Simulation summary

According to LAK on r²SCAN geometries, an O atom (bonded to 2 Ga and 2 Zn; 3.72 Å from the defect) at interstitial H (charge -1; as H on metal; nearest metals In at 1.9 Å, Ga at 2.0 Å, Zn at 2.6 Å, Ga at 3.1 Å and Zn at 3.4 Å) in InGaZnO4 in the amorphous phase (remark: such values missed their lab check; a learned potential made the glass; usually not the lowest form at this charge) has a quadrupole coupling C_Q of ¹⁷O of -2.60 MHz.